We ran transition-state theory on r²SCAN+rVV10 on the reaction MoCl5 → MoCl4* + Cl* on (-111) facet of monoclinic HfO2 bearing 2.3 terminal and 2.3 bridging hydroxyl (OH) groups per square nanometer (in-plane cell area 1.31 nm², pressure of the gas 10 Pa) (remark: this method missed its lab check on sticking probabilities; a higher saddle may lie on the way; an unconfirmed saddle; from a constrained structure, not a true saddle; includes a rearrangement of the surface; other bonds change too; the product can fall back, so it assumes a further step that takes 1 s; the saddle covers only part of the step; the saddle may be that of another motion) and found that its log10 of the net rate per site in s⁻¹ at 150 °C, for this reaction in the absence of competing ones is 4.2, its log10 of the net rate per site in s⁻¹ at 250 °C, for this reaction in the absence of competing ones is 4.1, its log10 of the net rate per site in s⁻¹ at 350 °C, for this reaction in the absence of competing ones is 3.8 and its log10 of the net rate per site in s⁻¹ at 450 °C, for this reaction in the absence of competing ones is 3.3.
When the reaction C2H5O* → C2H5* + O* at a full inhibitor layer of ethanol (bound by EtOH → C2H5O* + ½ H2; 6.7 per nm²) on clean TiN(100) (in-plane cell area 1.78 nm²) is calculated with transition-state theory on optB88-vdW//r²SCAN+rVV10 (remark: r2SCAN+rVV10 missed its lab check on layers' densities and losses; the products may lie far above their lowest places; with estimated vibrations), the decadic logarithm of the reverse reaction rate constant, k in s⁻¹, at 250 °C is 2.8.
We ran r²SCAN+rVV10 on MoOCl4 adsorbed on (101) face of α-cristobalite (SiO2) bearing 4.9 OCH3 groups per square nanometer (in-plane cell area 1.63 nm²) and found that its closest approach of the molecule's Mo to any surface O atom is 2.58 Å and its net molecular charge in the adsorbed state (Bader partitioning) is -0.03 e.
We ran optB88-vdW//r²SCAN+rVV10 on the reaction Ru(EtCp)2 → C14H17Ru* + H* (by C-H scission; Ru(EtCp)2 = bis(ethylcyclopentadienyl)ruthenium) at a full inhibitor layer of aniline (bound by aniline → C6H6N* + ½ H2; 2.7 per nm²), less one molecule per cell, on pristine W(110) (in-plane cell area 1.48 nm²) (remark: not checked against measurements; a spectator ligand has slipped on or left its metal) and found that its energy change of reaction from isolated reactants to adsorbed products is -1.06 eV.